Rh3Co7 (space group Cm, no. 8) / r²SCAN+rVV10 / density of states within about 0.4 eV of the Fermi level: 0.830 states/eV per atom / spin polarisation near the Fermi level: -56.93 % / largest spin moment on one atom: 2.050 μB
NiPdSe2 (space group Pnnm) / vdW-DF-cx / density of states within about 0.4 eV of the Fermi level: 0.676 states/eV per atom
Zn2Si2PSbAs2 (space group C2, no. 5) / HSE06 / formation energy: -0.23 eV/atom
FrPbCO3F (11-20) (space group P-6m2, no. 187), thickness t = 13.5 Å / PET-MAD-S 1.6 (machine-learned potential) (remark: doubtful: the cells may differ in a second way, such as a distortion that only some of them made, so their differences needn't come from the stated change) / surface energy: 0.24 J/m2
In3GaP2Sb2 (space group Pm, no. 6), neutral vacancy on the Sb sublattice (next to 1 Ga and 3 In), supercell of 32 atoms / optB88-vdW / density of states within about 0.4 eV of the Fermi level: 0.151 states/eV per atom
LaAuGa2 (space group R-3m, no. 166), Ga-site In, on 1 of 16 sublattice sites / r2SCAN / substitution energy: 0.36 eV
In3Se4, free-standing 2D crystal / rev-vdW-DF2 / work function: 5.25 eV
CaBiS2Cl (100) (space group C2/m, no. 12), thickness t = 19.7 Å / BEEF-vdW (remark: doubtful: it includes the strain energy of another functional's geometry) / surface energy: 0.40 J/m2